We ran r2SCAN on HSE06 geometries on Ni on Zr's site in monoclinic ZrO2 (P21/c) (charge +1, spin 1/2, about C1 symmetry, nucleus: Zr with 7 O at 2.04 to 2.42 Å, 2.42 Å from the atom with the most spin) (remark: hardly checked against measurements for such a metal; a lower, rearranged state exists; the isotropic part lacks core polarization; in a test radical the isotropic part was over 25% off the all-electron value) and found that its axial ⁹¹Zr hyperfine coupling b (A∥ = a + 2b) is 0.32 MHz.